{"formula": "gas-phase conversion of the N,N'-dimethylacetamidinate complex Rh(Me-amd)(CO)2 to RhH(Me-amd)(OH)(CO)2 by oxidative addition of H2O", "case": "Me-amd: N,N'-dimethylacetamidinate", "xc": "transition-state theory with Eckart tunneling on r2SCAN-D4//ωB97X-D3(BJ)", "remark": "the same calculation in ωB97M-V missed its lab check on rates; may be far slower at low pressure", "log₁₀ of the rate coefficient in cm³ molecule⁻¹ s⁻¹ at 100 °C in the high-pressure limit": -33.9, "log₁₀ of the rate coefficient in cm³ molecule⁻¹ s⁻¹ at 200 °C in the high-pressure limit": -29.6, "log₁₀ of the rate coefficient in cm³ molecule⁻¹ s⁻¹ at 300 °C in the high-pressure limit": -26.8, "log₁₀ of the rate coefficient in cm³ molecule⁻¹ s⁻¹ at 400 °C in the high-pressure limit": -24.8}
{"formula": "gas-phase ligand exchange Ru(CH2CHCH2)2(cod) + Si2H6 → RuH(CH2CHCH2)(cod) + CH2CHCH2SiH2SiH3", "case": "cod: 1,5-cyclooctadiene", "xc": "transition-state theory with Eckart tunneling on r2SCAN-D4//ωB97X-D3(BJ)", "remark": "not checked against measurements", "log₁₀ of the rate coefficient in cm³ molecule⁻¹ s⁻¹ at 100 °C in the high-pressure limit": -30.8, "log₁₀ of the rate coefficient in cm³ molecule⁻¹ s⁻¹ at 200 °C in the high-pressure limit": -27.4, "log₁₀ of the rate coefficient in cm³ molecule⁻¹ s⁻¹ at 300 °C in the high-pressure limit": -25.1, "log₁₀ of the rate coefficient in cm³ molecule⁻¹ s⁻¹ at 400 °C in the high-pressure limit": -23.5}
{"formula": "homogeneous gas-phase step Sc(N(CH3)2)3 + H ⟶ H2 + Sc(CH3NCH2)(N(CH3)2)2", "xc": "transition-state theory with Eckart tunneling on ωB97M-V//ωB97X-D3(BJ)", "remark": "not checked against measurements; in ωB97M-V at 300 °C it's limited by collisions, so only an upper bound; overstated, as the saddle lies below the reactants", "log₁₀ of the rate coefficient in cm³ molecule⁻¹ s⁻¹ at 100 °C in the high-pressure limit": -8.7, "log₁₀ of the rate coefficient in cm³ molecule⁻¹ s⁻¹ at 200 °C in the high-pressure limit": -8.7, "log₁₀ of the rate coefficient in cm³ molecule⁻¹ s⁻¹ at 300 °C in the high-pressure limit": -8.8, "log₁₀ of the rate coefficient in cm³ molecule⁻¹ s⁻¹ at 400 °C in the high-pressure limit": -8.9}
{"formula": "gas-phase abstraction MoH2(EtCp)2 + CH3 → MoH2(cyclo[C(CH2CH2)CHCHCHCH])(EtCp) + CH4", "xc": "transition-state theory with Eckart tunneling on PW6B95-D3(BJ)//ωB97X-D3(BJ)", "remark": "not checked against measurements", "log₁₀ of the rate coefficient in cm³ molecule⁻¹ s⁻¹ at 100 °C in the high-pressure limit": -19.2, "log₁₀ of the rate coefficient in cm³ molecule⁻¹ s⁻¹ at 200 °C in the high-pressure limit": -18.2, "log₁₀ of the rate coefficient in cm³ molecule⁻¹ s⁻¹ at 300 °C in the high-pressure limit": -17.4, "log₁₀ of the rate coefficient in cm³ molecule⁻¹ s⁻¹ at 400 °C in the high-pressure limit": -16.8}
{"formula": "the gas-phase oxidative addition Pt(CH3)2(CO) + CH3CH2I → Pt(C2H5)(CH3)2I(CO)", "xc": "transition-state theory with Eckart tunneling on ωB97M-V//ωB97X-D3(BJ)", "remark": "this method missed its lab check on rates; may be far slower at low pressure; backside and radical paths weren't searched", "log₁₀ of the rate coefficient in cm³ molecule⁻¹ s⁻¹ at 100 °C in the high-pressure limit": -21.0, "log₁₀ of the rate coefficient in cm³ molecule⁻¹ s⁻¹ at 200 °C in the high-pressure limit": -19.8, "log₁₀ of the rate coefficient in cm³ molecule⁻¹ s⁻¹ at 300 °C in the high-pressure limit": -19.0, "log₁₀ of the rate coefficient in cm³ molecule⁻¹ s⁻¹ at 400 °C in the high-pressure limit": -18.4}
{"formula": "ligand redistribution IrCl(CO)3(g) + SiH(CH3)3(g) → IrH(CO)3(g) + SiCl(CH3)3(g)", "xc": "transition-state theory with Eckart tunneling on PW6B95-D3(BJ)//ωB97X-D3(BJ)", "remark": "not checked against measurements", "log₁₀ of the rate coefficient in cm³ molecule⁻¹ s⁻¹ at 100 °C in the high-pressure limit": -21.3, "log₁₀ of the rate coefficient in cm³ molecule⁻¹ s⁻¹ at 200 °C in the high-pressure limit": -20.2, "log₁₀ of the rate coefficient in cm³ molecule⁻¹ s⁻¹ at 300 °C in the high-pressure limit": -19.4, "log₁₀ of the rate coefficient in cm³ molecule⁻¹ s⁻¹ at 400 °C in the high-pressure limit": -18.8}
{"formula": "the gas-phase ligand exchange SnCl2 + SiF4 → SnClF + SiClF3", "xc": "transition-state theory with Eckart tunneling on PW6B95-D3(BJ)//ωB97X-D3(BJ)", "remark": "not checked against measurements", "log₁₀ of the rate coefficient in cm³ molecule⁻¹ s⁻¹ at 100 °C in the high-pressure limit": -22.9, "log₁₀ of the rate coefficient in cm³ molecule⁻¹ s⁻¹ at 200 °C in the high-pressure limit": -21.0, "log₁₀ of the rate coefficient in cm³ molecule⁻¹ s⁻¹ at 300 °C in the high-pressure limit": -19.8, "log₁₀ of the rate coefficient in cm³ molecule⁻¹ s⁻¹ at 400 °C in the high-pressure limit": -18.9}
{"formula": "gas-phase reaction of V(N(CH3)2)4 with HCOOH to form V(N(CH3)2)3(HCOO) and HN(CH3)2", "xc": "transition-state theory with Eckart tunneling on r2SCAN-D4//ωB97X-D3(BJ)", "remark": "the same calculation in ωB97M-V missed its lab check on rates; overstated, as the saddle lies below the reactants", "log₁₀ of the rate coefficient in cm³ molecule⁻¹ s⁻¹ at 100 °C in the high-pressure limit": -10.5, "log₁₀ of the rate coefficient in cm³ molecule⁻¹ s⁻¹ at 200 °C in the high-pressure limit": -11.4, "log₁₀ of the rate coefficient in cm³ molecule⁻¹ s⁻¹ at 300 °C in the high-pressure limit": -12.1, "log₁₀ of the rate coefficient in cm³ molecule⁻¹ s⁻¹ at 400 °C in the high-pressure limit": -12.5}
{"formula": "ligand redistribution HfH2(CH3O)2(g) + AlH3(g) → HfH3(CH3O)(g) + AlH2(CH3O)(g)", "xc": "transition-state theory with Eckart tunneling on r2SCAN-D4//ωB97X-D3(BJ)", "remark": "not checked against measurements; in ωB97M-V at 300 °C it's limited by the products' separation, so only an upper bound; overstated, as the saddle lies below the reactants; the pair may be trapped as a complex", "log₁₀ of the rate coefficient in cm³ molecule⁻¹ s⁻¹ at 100 °C in the high-pressure limit": -19.0, "log₁₀ of the rate coefficient in cm³ molecule⁻¹ s⁻¹ at 200 °C in the high-pressure limit": -16.8, "log₁₀ of the rate coefficient in cm³ molecule⁻¹ s⁻¹ at 300 °C in the high-pressure limit": -15.4, "log₁₀ of the rate coefficient in cm³ molecule⁻¹ s⁻¹ at 400 °C in the high-pressure limit": -14.4}
{"formula": "the gas-phase oxidative addition Ru(dmbd)(CO)2 + HF → RuH(dmbd)F(CO)2", "case": "dmbd: 2,3-dimethylbutadiene", "xc": "transition-state theory with Eckart tunneling on ωB97M-V//ωB97X-D3(BJ)", "remark": "this method missed its lab check on rates; part of the path wasn't followed, so the barrier may be higher; may be far slower at low pressure", "log₁₀ of the rate coefficient in cm³ molecule⁻¹ s⁻¹ at 100 °C in the high-pressure limit": -23.3, "log₁₀ of the rate coefficient in cm³ molecule⁻¹ s⁻¹ at 200 °C in the high-pressure limit": -21.3, "log₁₀ of the rate coefficient in cm³ molecule⁻¹ s⁻¹ at 300 °C in the high-pressure limit": -19.8, "log₁₀ of the rate coefficient in cm³ molecule⁻¹ s⁻¹ at 400 °C in the high-pressure limit": -18.8}
{"formula": "the gas-phase oxidative addition IrCl3 + HI → IrHCl3I", "xc": "transition-state theory with Eckart tunneling on PBE0-D3(BJ)//ωB97X-D3(BJ)", "remark": "the same calculation in ωB97M-V missed its lab check on rates; overstated, as the saddle lies below the reactants; may be far slower at low pressure; strong spin-orbit coupling is left out", "log₁₀ of the rate coefficient in cm³ molecule⁻¹ s⁻¹ at 100 °C in the high-pressure limit": -9.6, "log₁₀ of the rate coefficient in cm³ molecule⁻¹ s⁻¹ at 200 °C in the high-pressure limit": -9.6, "log₁₀ of the rate coefficient in cm³ molecule⁻¹ s⁻¹ at 300 °C in the high-pressure limit": -9.8, "log₁₀ of the rate coefficient in cm³ molecule⁻¹ s⁻¹ at 400 °C in the high-pressure limit": -10.0}
{"formula": "insertion reaction SiHCl3 + GeH2 → GeH2ClSiHCl2 in the gas phase", "xc": "transition-state theory with Eckart tunneling on PW6B95-D3(BJ)//ωB97X-D3(BJ)", "remark": "the same calculation in ωB97M-V missed its lab check on rates; may be far slower at low pressure", "log₁₀ of the rate coefficient in cm³ molecule⁻¹ s⁻¹ at 100 °C in the high-pressure limit": -14.2, "log₁₀ of the rate coefficient in cm³ molecule⁻¹ s⁻¹ at 200 °C in the high-pressure limit": -14.2, "log₁₀ of the rate coefficient in cm³ molecule⁻¹ s⁻¹ at 300 °C in the high-pressure limit": -14.1, "log₁₀ of the rate coefficient in cm³ molecule⁻¹ s⁻¹ at 400 °C in the high-pressure limit": -14.0}
{"formula": "the gas-phase silylation Pt(CH3)2(CO)2 + Si2H6 → Pt(SiH3)(CH3)(CO)2 + SiH3CH3", "xc": "transition-state theory with Eckart tunneling on PBE0-D3(BJ)//ωB97X-D3(BJ)", "remark": "not checked against measurements; a far lower saddle may exist", "log₁₀ of the rate coefficient in cm³ molecule⁻¹ s⁻¹ at 100 °C in the high-pressure limit": -28.3, "log₁₀ of the rate coefficient in cm³ molecule⁻¹ s⁻¹ at 200 °C in the high-pressure limit": -25.5, "log₁₀ of the rate coefficient in cm³ molecule⁻¹ s⁻¹ at 300 °C in the high-pressure limit": -23.7, "log₁₀ of the rate coefficient in cm³ molecule⁻¹ s⁻¹ at 400 °C in the high-pressure limit": -22.4}
{"formula": "protolytic elimination of HCl from WOCl3I + HI to form WOCl2I2 in the gas phase", "xc": "transition-state theory with Eckart tunneling on ωB97M-V//ωB97X-D3(BJ)", "remark": "this method missed its lab check on rates", "log₁₀ of the rate coefficient in cm³ molecule⁻¹ s⁻¹ at 100 °C in the high-pressure limit": -22.2, "log₁₀ of the rate coefficient in cm³ molecule⁻¹ s⁻¹ at 200 °C in the high-pressure limit": -20.4, "log₁₀ of the rate coefficient in cm³ molecule⁻¹ s⁻¹ at 300 °C in the high-pressure limit": -19.3, "log₁₀ of the rate coefficient in cm³ molecule⁻¹ s⁻¹ at 400 °C in the high-pressure limit": -18.4}
{"formula": "the gas-phase silylation Rh(hfac)(CO)2 + SiHCl3 → Rh(SiCl3)(CO)2 + Hhfac", "case": "Hhfac: hexafluoroacetylacetone (enol), hfac: hexafluoroacetylacetonate", "xc": "transition-state theory with Eckart tunneling on PW6B95-D3(BJ)//ωB97X-D3(BJ)", "remark": "not checked against measurements", "log₁₀ of the rate coefficient in cm³ molecule⁻¹ s⁻¹ at 100 °C in the high-pressure limit": -28.3, "log₁₀ of the rate coefficient in cm³ molecule⁻¹ s⁻¹ at 200 °C in the high-pressure limit": -25.4, "log₁₀ of the rate coefficient in cm³ molecule⁻¹ s⁻¹ at 300 °C in the high-pressure limit": -23.5, "log₁₀ of the rate coefficient in cm³ molecule⁻¹ s⁻¹ at 400 °C in the high-pressure limit": -22.2}
{"formula": "ligand redistribution MoO2Br2(g) + Ga(CH3)3(g) → MoO2(CH3)Br(g) + Ga(CH3)2Br(g)", "xc": "transition-state theory with Eckart tunneling on ωB97M-V//ωB97X-D3(BJ)", "remark": "not checked against measurements; overstated, as the saddle lies below the reactants", "log₁₀ of the rate coefficient in cm³ molecule⁻¹ s⁻¹ at 100 °C in the high-pressure limit": -16.5, "log₁₀ of the rate coefficient in cm³ molecule⁻¹ s⁻¹ at 200 °C in the high-pressure limit": -16.3, "log₁₀ of the rate coefficient in cm³ molecule⁻¹ s⁻¹ at 300 °C in the high-pressure limit": -16.1, "log₁₀ of the rate coefficient in cm³ molecule⁻¹ s⁻¹ at 400 °C in the high-pressure limit": -16.0}